Task: estimate the HSE06 on r2SCAN geometries result for a Ga atom (neighbours O at 1.82, 1.84 and 1.87 Å; nearest metal Ga at 2.54 Å; 1.95 Å from the defect) with the most spin in its sphere at an O vacancy holding one H (charge 0; as H on metal; the missing O was bonded to 3 Ga; nearest metals Ga at 1.6 Å, Ga at 2.0 Å, Ga at 2.1 Å, Zn at 3.2 Å and Zn at 3.3 Å) in amorphous Ga-Zn mixed oxide with a molar Ga-to-Zn ratio of 1:1 (remark: not checked against measurements; a learned potential made the glass; it may ionize in a larger cell; this method's Ga and In couplings were 30 to 70% too small in two measured radicals; the isotropic part lacks core polarization; this form is never the stable one in HSE06).
Answer: a_iso for ⁶⁹Ga 1689 MHz, ⁶⁹Ga principal hyperfine coupling (smallest in magnitude) 1620 MHz, gallium-69 principal hyperfine parameter A of intermediate magnitude 1621 MHz and principal ⁶⁹Ga hyperfine coupling constant of largest magnitude 1825 MHz